bare, unpassivated (-111) surface of the monoclinic polymorph of HfO2, Cl atom (in Cl3Ti; bonded to Ti, and to 2 Hf of the surface) of the adsorbed product of the step TiCl3* → TiCl2* + Cl* (earlier: TiCl4 dissociates at its bond to Cl), adsorption density 0.76 nm⁻²; PBEsol ΔSCF on r2SCAN+rVV10 geometries (remark: its lab check passed, but had no case like this; the product may have lower forms); Cl 2p3/2 binding energy (referenced to the vacuum level of the adsorbate-free surface, calibrated to one measured line): 203.81 eV
fluorinated (111)-oriented bixbyite Y2O3 surface with 3.1 μ-F per nm², Cl atom (in ClMoO2; bonded to Mo) of reacted MoO2Cl2 (split into ClMoO2 (on O and Y) and Cl (on Y)), adsorption density 0.52 nm⁻²; r2SCAN ΔSCF on r2SCAN+rVV10 geometries (remark: its lab check passed, but had no case like this; other products may be lower); Cl 2p3/2 binding energy (referenced to the vacuum level of the adsorbate-free surface, calibrated to one measured line): 204.84 eV
hydroxylated hexagonal La2O3(0001), with 10.0 OH per nm², Cl atom (in Cl3Zr; bonded to Zr) of the adsorbed product of the step O-H* + ZrCl4 → O-ZrCl3* + HCl, coverage 0.83 per nm²; r2SCAN ΔSCF on r2SCAN+rVV10 geometries (remark: its lab check passed, but had no case like this; one of several forms of this termination; the surface is metastable, as it has a lower form; the product may have lower forms; a little less sure, as it converged slowly); Cl 2p3/2 binding energy (referenced to the vacuum level of the adsorbate-free surface, calibrated to one measured line): 201.91 eV
bare (100) face of TiN, Cl atom (bonded to Hf, and to Ti of the surface; one of 2 alike) of intact adsorbed HfCp2Cl2, adsorption density 0.86 nm⁻²; RPBE ΔSCF on r2SCAN+rVV10 geometries (remark: its lab check passed, but had no case like this); Cl 2p3/2 BE (vs. E_F, one-point calibration to experiment): 199.46 eV
bare cubic TaN(100), distorted, Cl atom (bonded to Si) of intact adsorbed SiCl4, coverage 0.65 per nm²; RPBE ΔSCF on r2SCAN+rVV10 geometries (remark: its lab check passed, but had no case like this; the thin slab distorts; the surface is metastable, as it has a lower form; partly dissociated, with a bond stretched by over 18%; the slab is probably too thin, so it may be 0.4 eV off; at best metastable, as a reacted form is lower); Cl 2p3/2 BE (vs. E_F, one-point calibration to experiment): 199.72 eV
bare alpha-quartz SiO2 (0001) with a siloxane (Si–O–Si) bridged termination, Cl atom (bonded to Al) of intact adsorbed AlMe2Cl, adsorption density 0.70 nm⁻²; HSE06 ΔSCF on r2SCAN+rVV10 geometries (remark: its lab check passed, but had no case like this); Cl 2p3/2 binding energy (referenced to the vacuum level of the adsorbate-free surface, calibrated to one measured line): 203.98 eV
W(110)-(2×1) with 0.5 ML of O in threefold hollow sites, Cl atom (bonded to 3 W of the surface) of reacted MoO2Cl2 (split into ClMoO2 (on W) and Cl (on W)), adsorption density 0.88 nm⁻²; PBEsol ΔSCF on r2SCAN+rVV10 geometries (remark: its lab check passed, but had no case like this; other products may be lower); Cl 2p3/2 BE (vs. E_F, one-point calibration to experiment): 199.27 eV
bare 4H-SiC(11-20), Cl atom (in BCl2; bonded to B) of reacted BCl3 (split into BCl2 (on C and Si) and Cl (on Si)), coverage 0.93 per nm²; PBEsol ΔSCF on r2SCAN+rVV10 geometries (remark: its lab check passed, but had no case like this; other products may be lower; less sure, as electrons probably drifted into a level that the hole pulls down); Cl 2p3/2 binding energy (referenced to the vacuum level of the adsorbate-free surface, calibrated to one measured line): 205.59 eV
bare Cu(110) slab, Cl atom (in Cl4Mo; bonded to Mo, and to Cu of the surface; one of 2 alike) of the adsorbed product of the step MoCl5 → MoCl4* + Cl*, adsorption density 0.93 nm⁻²; RPBE ΔSCF on r2SCAN+rVV10 geometries (remark: its lab check passed, but had no case like this; the product may have lower forms); Cl 2p3/2 BE (vs. E_F, one-point calibration to experiment): 198.56 eV
Si(100)-(2×1), with one OH and one H on each dimer, and every OH on the same side of the row, Cl atom (bonded to Nb; Cl-Nb 2.27 Å) of intact adsorbed NbCl5, coverage 0.85 per nm²; r2SCAN ΔSCF on r2SCAN+rVV10 geometries (remark: its lab check passed, but had no case like this; the surface is metastable, as it has a lower form; less sure, as electrons probably drifted into a level that the hole pulls down); Cl 2p3/2 binding energy (referenced to the vacuum level of the adsorbate-free surface, calibrated to one measured line): 203.73 eV
bare Si0.5Ge0.5(100), with buckled dimers (p(2×2)), Cl atom (in Cl5Si2; bonded to Si; Cl-Si 2.07 Å; one of 4 alike) of reacted Si2Cl6 (split into Cl5Si2 (on Ge) and Cl (on Si)), coverage 0.82 per nm²; r2SCAN ΔSCF on r2SCAN+rVV10 geometries (remark: its lab check passed, but had no case like this; one random arrangement of the alloy; other products may be lower); Cl 2p3/2 binding energy (referenced to the vacuum level of the adsorbate-free surface, calibrated to one measured line): 204.74 eV
GaN(10-10) slab with each top Ga terminated by a single NH2 and each top N by a single H, Cl atom (no bond to the surface; accepting 5 H bonds from N) of reacted HCl (split into Cl (with no bond to the surface) and H (on N)), adsorption density 1.01 nm⁻²; r2SCAN ΔSCF on r2SCAN+rVV10 geometries (remark: its lab check passed, but had no case like this; other products may be lower); Cl 2p3/2 binding energy (referenced to the vacuum level of the adsorbate-free surface, calibrated to one measured line): 201.36 eV